DFT results

Task: estimate the r²SCAN result for Ca2AgAu3 [No. 8].
Answer: avg. Bader vol. (Ca) 14.1 Å3, avg. Bader vol. (Ag) 23.3 Å3 and avg. Bader vol. (Au) 27.7 Å3

Q: What does r²SCAN give for RbLi3(NO3)4 [No. 155]?
A: The mh (∥ ab) is 20 m₀.

Task: estimate the r²SCAN result for Sc5MgAu4 [No. 123] (remark: metallic, and in good metals electrons carry most of the heat).
Answer: bulk/shear modulus ratio 2.35, longitudinal sound velocity 4.01 km/s, shear sound velocity 2.09 km/s, vm 2.34 km/s, Debye temperature (ΘD) 256 K and κ_min 0.62 W/(m·K)

Task: estimate the r²SCAN result for Pt8Ag [No. 139].
Answer: bulk elastic modulus 250 GPa

Task: estimate the r2SCAN+U result for K3Ta2MoO9 [No. 12].
Answer: atomic volume 12.6 Å^3/atom

Task: estimate the r2SCAN+rVV10 result for GaS [No. 160].
Answer: C11 125 GPa, C12 32.9 GPa, C13 10.5 GPa, C33 34.4 GPa, C44 10.9 GPa and C14 2.9 GPa

Q: What does r2SCAN+rVV10 shifted to the HSE06 gap give for Na2Ca3PaSe6 [No. 12]?
A: The computed offset of the absorption onset above the band gap is 0.09 eV, the E_onset (direct absorption, α = 10/μm) is 4.35 eV, the α at 589 nm (direct transitions only) is 0.00 per μm and the ideal solar cell efficiency for a 0.5 μm thick absorber with direct absorption only is 7.6 %.

Task: estimate the r2SCAN+U result for MnFeSbO6 [No. 102].
Answer: atomic volume 10.5 Å^3/atom

Q: What does r2SCAN+rVV10 shifted to the HSE06 gap give for Ba3Sn2As4 [P21/c]?
A: The refractive index for 589 nm light polarised at an angle of 28° to the a-axis is 3.56, the refractive index nb at 589 nm is 3.72 and the refractive index n for 589 nm light polarised at 51° to the c axis is 3.93.

Q: What does r²SCAN give for SrY2IrO6 [No. 14]?
A: The atomic volume is 13.8 Å^3/atom.

Task: estimate the r²SCAN result for MgHf2Zr [No. 99].
Answer: atomic volume 22.6 Å^3/atom

Q: What does r2SCAN shifted to the HSE06 gap give for Ra2ScNpO6 [Fm-3m]?
A: The refractive index extrapolated to infinite wavelength is 2.04, the electronic contribution to the dielectric constant is 4.15, the RI at 589 nm is 2.08, the Abbe number is 32, the E_onset (direct absorption, α = 1/μm) is 3.40 eV and the computed offset of the absorption onset above the band gap is 0.42 eV.